Calculated properties

B2 Nb1 Ni2 W1 [Pmn2_1]; GGA-PBE; calculated bandgap energy 0.0 eV